Computed values

Task: estimate the r²SCAN result for H at the Σ13 (431) symmetric tilt grain boundary about [-111] in bcc Mo (one impurity atom per 1.01 nm²) (remark: this method missed its lab check).
Answer: segregation energy from an interstitial site in bulk Mo (negative if bound) (most stable site) -0.78 eV

Task: estimate the r2SCAN+rVV10 result for a substitutional Fe atom occupying the Li site at the (11-20) wall between 180° domains in R3c LiNbO3 (Y-wall geometry, charge state +2, defect at (0.25, 0.25, 0.25) in the paraelectric parent's rhombohedral setting, one defect per 82 Å² of wall area) (remark: not checked against measurements; uncorrected for its images' field, which can attract the wall).
Answer: binding energy to the wall (positive if they attract) 0.037 eV and size of its energy difference between the two domains 0.000 eV